Computed values

According to DFT-HSE06, the C_O-C_O complex in monoclinic hafnia (in its lowest form at each charge) (remark: not checked against measurements) has a relaxation volume in charge state +1 with the Fermi level at the valence band maximum of 2.0 Å3 and a relaxation volume at charge +1, Fermi level at the bottom of the conduction band of 2.1 Å3.